Calculated properties

r²SCAN+rVV10 gives C12H17PS3 (space group P21) a hole effective mass along b of 9.4 m₀ and a hole effective mass along [100] of 20 m₀.
r²SCAN+rVV10 gives Cl8 Ga2 In1 Tl1 (space group P-3) an ab-plane hole mass of 12 m₀ and an effective hole mass along the crystallographic c axis of 1.2 m₀.